We ran r²SCAN on ZrGeSiN4 [Imma] (+0.5% biaxial strain in the (001) plane) and found that its direction-averaged hole mass m$_h$ (harmonic mean) is 0.749 m_0, its total energy per atom referenced to zero strain is 0.641 meV per atom and its mean in-plane normal stress in the tension-positive convention is 2.121 GPa.
When C$_{22}$H$_{15}$Cl$_2$O$_6$P [P1] is calculated with HSE06+D3(BJ) (remark: doubtful), the direction-averaged hole mass m$_h$ (harmonic mean) is 4.093 m_0.
When SrIn$_2$SnO$_6$ [R$\bar{3}$] (ε$_{biax}$ = +0.5% in the (0001) plane) is calculated with r²SCAN (remark: doubtful), the direction-averaged hole mass m$_h$ (harmonic mean) is 2.394 m_0.
When Sn2GeS6 [R-3] is calculated with optPBE-vdW, the direction-averaged hole mass m$_h$ (harmonic mean) is 1.589 m_0.